compound; system; method; remark; mean electron affinity χ of the two faces, referenced to the bulk conduction band minimum [eV]
freestanding (001)-oriented film of GeO₂ in the α-PbO₂ structure (Pbcn, 8 cation layers thick); indexed on a 4.3 × 5.3 × 4.8 Å cell, bare; one-shot HSE06 on r2SCAN+rVV10 orbitals and geometries; "not checked against measurements; the k-mesh can miss a band edge"; 5.01